Formula	Space group	System	Theory	Remark	top zone-centre optical mode [cm⁻¹]
double perovskite Cs2AgInBr6	Fm-3m	-	MACE-MPA-0 (machine-learned potential)	without LO-TO splitting	160
SnGe2Se2Te	Immm	-	MACE-MPA-0 (machine-learned potential)	without LO-TO splitting	148
tetragonal ordered Sn₀.₅Ge₀.₅Se₂	I-4	(001) in-plane biaxial strain of +0.75%	GGA-PBE	without LO-TO splitting	269
hexagonal AlW	P-6m2	-	GGA-PBE	without LO-TO splitting	365